DFT results

According to BLYP, a V₈Ru(101) slab (space group I4/mmm, no. 139) (8.4 Å film) (remark: doubtful: it includes the strain energy of another functional's geometry) has a surface formation energy of 2.3 J/m^2.
At the r²SCAN level, the (100) surface of TiMn2Ga3 (space group Cmmm) (3.8 Å film) (remark: doubtful) shows a net magnetic moment μ of 1.1 μB per atom.
According to HSE12, Ta-site Nb in C15 TaV₂ (1 in 8) has a DOS near EF (about ±0.4 eV) of 0.997 states/eV per atom.
According to r²SCAN, an In₂NAs(110) slab (space group Pmc2₁, no. 26) (6.7 Å film) has an electron affinity of 4.3 eV.
According to LDA, the (100) surface of Rh2CoSn (space group I4/mmm) (4.0 Å film) has a net magnetic moment μ of 0.7 μB per atom.
According to r²SCAN, Ir substituting for Al (site 3 of 3) in WAl5 (space group P6322) (1 in 30) has a substitution energy of -0.8 eV.
At the r²SCAN level, Mo₄CoGaSe₅S₃ (space group Cm, no. 8) shows a net magnetic moment μ of 0.1 μB per atom.
According to SevenNet-l3i5 (machine-learned potential), MnV₂WO₈ (space group Cmmm, no. 65) has an average volume per atom of 11 Å3/atom.
According to HSE, the (100) surface of GdVO3 (space group Pnma) (11.2 Å film) (remark: not the ground state) has a net magnetic moment μ of 1.8 μB per atom.
According to SG4, antifluorite Mg₂C has a Poisson's ratio (Hill) of 0.163, a longitudinal wave speed cL in a polycrystal of 9.063 km s⁻¹, a speed of sound (shear waves, polycrystal) of 5.753 km s⁻¹ and a Debye temperature from elastic constants of 795.8 K.
At the optB86b-vdW level, Zn-site Ni in Ag₅ZnSb (space group P4/mmm, no. 123) (1 in 4) shows a DOS near EF (about ±0.4 eV) of 0.417 states/eV per atom.
At the GGA-PBEsol level, a Sc₂Ti₂Ge₂N(100) slab (space group I4/mmm, no. 139) (4.0 Å film) shows a DOS near EF (about ±0.2 eV) of 0.980 states/eV per atom.
According to HSE, the (100) surface of AuCu3In (space group Imma) (8.2 Å film) has a calculated band-gap energy of 0.0 eV.
According to r2SCAN+SOC, Ca2Pd9Sb4 (space group P-3m1) has a DOS near EF (about ±0.4 eV) of 0.462 states/eV per atom.
At the HSE level, a K₂CdSnS₄(001) slab (space group I4̄2m, no. 121) (10.1 Å film) shows a calculated band-gap energy of 1.0 eV. When bulk K2CdSnS4 (monoclinic) is measured, the band gap is 2.2 eV.
At the r²SCAN level, Al-site Pb in ThNiAl (space group P31m, no. 157) (1 in 9) shows a unit-cell edge length a of 7.086 angstrom, a unit-cell edge length c of 4.088 angstrom, an average distance from the dopant site to its 6 nearest neighbors of 2.860 angstrom and a change in average atomic volume of 1.913 %.
According to HSE, a Pb₂SnS₃(010) slab (space group Pmmn, no. 59) (12.4 Å film) has an electron affinity of 3.0 eV.
At the HSE level, an ordered MgS₀.₈Se₀.₂(100) slab (space group I4/mmm, no. 139) (7.4 Å film) shows a VBM depth below vacuum of 5.2 eV.
According to OFR2, a CaHfNi₂(110) slab (space group P4/mmm, no. 123) (6.8 Å film) has a DOS near EF (about ±0.2 eV) of 0.664 states/eV per atom.
According to PET-OMAD-S (machine-learned potential), Mg₂Y₃In (space group P4/mmm, no. 123) has a bulk modulus B0 of 46 GPa.
According to r²SCAN, a CoIn₂(101) slab (space group I4/mcm, no. 140) (4.2 Å film) has an electron affinity of 4.0 eV.
According to r²SCAN, a neutral missing Na atom in KNa₂NiO₂ (space group I4/mmm, no. 139) (30-atom cell, from the pure elements) (remark: doubtful: the cells may be in different spin or electronic states, so their differences needn't come from the stated change) has a ΔEf of 0.5 eV.
According to r²SCAN, MnAl₃ (space group Fmmm, no. 69) has a net magnetic moment μ of 0.5 μB per atom.
According to GGA-PBEsol, Ti-site Mn in Sn₂TiO₄ (space group P4₂/mbc, no. 135) (1 in 4) has a unit-cell edge length a of 8.420 angstrom, a unit-cell edge length c of 5.871 angstrom, an average distance from the dopant site to its 6 nearest neighbors of 1.917 angstrom and a change in average atomic volume of -2.088 %.